Calculated properties

alpha-quartz SiO2 (P3221), Zr on Si's site next to interstitial K, charge 0, spin 1/2, about C1 symmetry by PBEsol on HSE06 geometries (remark: this charge is never the stable one) => summed spin population Σρ(K) 0.01 electrons, summed spin population Σρ(O) 0.37 electrons, summed spin population Σρ(Si) 0.04 electrons, summed spin population Σρ(Zr) 0.57 electrons